Al2Ru4NbTi in P4/mmm by PET-OMAD-S (machine-learned potential) => stiffness matrix element C44 105.0 GPa, ν_H 0.278, longitudinal sound velocity v_l (polycrystalline) 6.399 km s⁻¹, polycrystalline transverse sound velocity 3.546 km s⁻¹, Θ_D (elastic) 488.1 K
AlAuZr in F-43m by r2SCAN => stiffness matrix element C44 68.47 GPa, ν_H 0.297, longitudinal sound velocity v_l (polycrystalline) 4.971 km s⁻¹, polycrystalline transverse sound velocity 2.670 km s⁻¹, Θ_D (elastic) 323.1 K
AuYSi in P-6m2 by SevenNet-l3i5 (machine-learned potential) => stiffness matrix element C44 37.95 GPa, ν_H 0.331, longitudinal sound velocity v_l (polycrystalline) 3.963 km s⁻¹, polycrystalline transverse sound velocity 1.993 km s⁻¹, Θ_D (elastic) 242.5 K
ZnFeY2C in P4/mmm by PET-OMat-S (machine-learned potential) => stiffness matrix element C44 41.61 GPa, ν_H 0.265, longitudinal sound velocity v_l (polycrystalline) 5.563 km s⁻¹, polycrystalline transverse sound velocity 3.144 km s⁻¹, Θ_D (elastic) 396.9 K
MgCaSbH in P4/nmm by LDA+SOC => stiffness matrix element C44 33.85 GPa, ν_H 0.223, longitudinal sound velocity v_l (polycrystalline) 4.679 km s⁻¹, polycrystalline transverse sound velocity 2.794 km s⁻¹, Θ_D (elastic) 342.4 K
SnRh2Y in I4/mmm by PET-MAD-S 1.6 (machine-learned potential) (remark: doubtful: it relaxed to a cell whose proportions differ from the given one's by over 8%) => stiffness matrix element C44 57.80 GPa, ν_H 0.412, longitudinal sound velocity v_l (polycrystalline) 4.340 km s⁻¹, polycrystalline transverse sound velocity 1.681 km s⁻¹, Θ_D (elastic) 216.2 K
Ca2LiNSe in P4/mmm by PET-MAD-S 1.6+D3(BJ) (machine-learned potential) => stiffness matrix element C44 47.32 GPa, ν_H 0.171, longitudinal sound velocity v_l (polycrystalline) 6.411 km s⁻¹, polycrystalline transverse sound velocity 4.040 km s⁻¹, Θ_D (elastic) 504.6 K
H6S2IBr in R3m by rVV10 => stiffness matrix element C44 11.58 GPa, highest zone-center phonon frequency of the computed cell 2170 cm^-1, mixing energy relative to H3SBr and H3SI in the R3m structure 3.067 meV/atom, ν_H 0.281
CdCuAgSiSe4 in I-4 by PET-OMat-S (machine-learned potential) => stiffness matrix element C44 25.95 GPa, ν_H 0.337, longitudinal sound velocity v_l (polycrystalline) 3.906 km s⁻¹, polycrystalline transverse sound velocity 1.936 km s⁻¹, Θ_D (elastic) 222.2 K
Ca2RbBO3Br2 in R32 by SevenNet-l3i5 (machine-learned potential) => stiffness matrix element C44 2.73 GPa, ν_H 0.287
AlY2InN4 in I-4 by MACE-MPA-0+D3(BJ) (machine-learned potential) => stiffness matrix element C44 63.04 GPa, ν_H 0.377, longitudinal sound velocity v_l (polycrystalline) 5.778 km s⁻¹, polycrystalline transverse sound velocity 2.564 km s⁻¹, Θ_D (elastic) 347.1 K
In5AlAs3Sb3 in P3m1 by PBEsol => stiffness matrix element C44 21.08 GPa, ν_H 0.297, Vickers hardness (empirical model) 3.548 GPa, longitudinal sound velocity v_l (polycrystalline) 3.873 km s⁻¹, polycrystalline transverse sound velocity 2.083 km s⁻¹, Θ_D (elastic) 221.7 K
Cu2MgGeTe4 in I-42m by PBEsol => stiffness matrix element C44 25.84 GPa, ν_H 0.334, longitudinal sound velocity v_l (polycrystalline) 3.756 km s⁻¹, polycrystalline transverse sound velocity 1.874 km s⁻¹, Θ_D (elastic) 206.4 K
Al3ZnY2 in P6_3/mmc by PET-OMAD-S (machine-learned potential) => stiffness matrix element C44 44.56 GPa, ν_H 0.228, longitudinal sound velocity v_l (polycrystalline) 5.426 km s⁻¹, polycrystalline transverse sound velocity 3.221 km s⁻¹, Θ_D (elastic) 394.9 K
CsSrSb in P4/nmm by PET-OMat-S+D3(BJ) (machine-learned potential) => stiffness matrix element C44 5.04 GPa, ν_H 0.294, longitudinal sound velocity v_l (polycrystalline) 2.553 km s⁻¹, polycrystalline transverse sound velocity 1.379 km s⁻¹, Θ_D (elastic) 127.4 K
SnAl3Sr2 in R-3m by MACE-MPA-0 (machine-learned potential) => stiffness matrix element C44 29.79 GPa, ν_H 0.235, longitudinal sound velocity v_l (polycrystalline) 4.467 km s⁻¹, polycrystalline transverse sound velocity 2.631 km s⁻¹, Θ_D (elastic) 297.0 K
PdCoAs in F-43m by PBEsol => stiffness matrix element C44 45.77 GPa, ν_H 0.452
SrBa2Cl6 in P-62m by PET-OMAD-S+D3(BJ) (machine-learned potential) => stiffness matrix element C44 22.74 GPa, ν_H 0.302, longitudinal sound velocity v_l (polycrystalline) 4.109 km s⁻¹, polycrystalline transverse sound velocity 2.189 km s⁻¹, Θ_D (elastic) 246.5 K
CsIBr2 in P6_3/mmc by PBEsol => stiffness matrix element C44 -0.27 GPa
Sc2In2N in R-3m by MACE-MPA-0 (machine-learned potential) => stiffness matrix element C44 8.79 GPa, ν_H 0.348
MoRuNb in P3m1 by SevenNet-l3i5 (machine-learned potential) => stiffness matrix element C44 27.38 GPa, ν_H 0.398, longitudinal sound velocity v_l (polycrystalline) 5.031 km s⁻¹, polycrystalline transverse sound velocity 2.075 km s⁻¹, Θ_D (elastic) 277.5 K
Y2TiRh3 in P4/mmm by PET-OMat-S (machine-learned potential) => stiffness matrix element C44 40.89 GPa, ν_H 0.333, longitudinal sound velocity v_l (polycrystalline) 4.884 km s⁻¹, polycrystalline transverse sound velocity 2.443 km s⁻¹, Θ_D (elastic) 309.2 K
HgCd3S2Te2 in P3m1 by MACE-MPA-0 (machine-learned potential) => stiffness matrix element C44 11.69 GPa, ν_H 0.347, longitudinal sound velocity v_l (polycrystalline) 3.167 km s⁻¹, polycrystalline transverse sound velocity 1.534 km s⁻¹, Θ_D (elastic) 162.4 K
Ir4NiCo in P4/mmm by MACE-MPA-0 (machine-learned potential) => stiffness matrix element C44 186.9 GPa, ν_H 0.278, longitudinal sound velocity v_l (polycrystalline) 5.324 km s⁻¹, polycrystalline transverse sound velocity 2.954 km s⁻¹, Θ_D (elastic) 411.8 K
BiCdCa in I4/mmm by PET-OMAD-S (machine-learned potential) => stiffness matrix element C44 10.07 GPa, ν_H 0.321
YNiCu in P-6m2 by MACE-MPA-0 (machine-learned potential) => stiffness matrix element C44 34.46 GPa, ν_H 0.353, longitudinal sound velocity v_l (polycrystalline) 4.289 km s⁻¹, polycrystalline transverse sound velocity 2.042 km s⁻¹, Θ_D (elastic) 260.8 K
TiSn2SSe5 in P3m1 by rVV10 => stiffness matrix element C44 8.95 GPa, ν_H 0.279
Al2CaC2 in P-3m1 by PET-OMat-S+D3(BJ) (machine-learned potential) => stiffness matrix element C44 110.6 GPa, ν_H 0.165, longitudinal sound velocity v_l (polycrystalline) 9.508 km s⁻¹, polycrystalline transverse sound velocity 6.024 km s⁻¹, Θ_D (elastic) 844.6 K
MgCsSb in P4/nmm by PET-OMat-S+D3(BJ) (machine-learned potential) => stiffness matrix element C44 8.29 GPa, ν_H 0.254, longitudinal sound velocity v_l (polycrystalline) 2.906 km s⁻¹, polycrystalline transverse sound velocity 1.670 km s⁻¹, Θ_D (elastic) 168.4 K
Hg4ZnS4Te in I-4 by MACE-MPA-0 (machine-learned potential) => stiffness matrix element C44 21.42 GPa, ν_H 0.349, longitudinal sound velocity v_l (polycrystalline) 2.967 km s⁻¹, polycrystalline transverse sound velocity 1.430 km s⁻¹, Θ_D (elastic) 159.2 K
ZnPtSn in F-43m by LDA => stiffness matrix element C44 29.08 GPa, ν_H 0.414, longitudinal sound velocity v_l (polycrystalline) 3.846 km s⁻¹, polycrystalline transverse sound velocity 1.472 km s⁻¹, Θ_D (elastic) 186.6 K
Mg2BaAs2 in I4/mmm by PET-OMAD-S (machine-learned potential) => stiffness matrix element C44 14.29 GPa, ν_H 0.239, longitudinal sound velocity v_l (polycrystalline) 4.144 km s⁻¹, polycrystalline transverse sound velocity 2.426 km s⁻¹, Θ_D (elastic) 273.3 K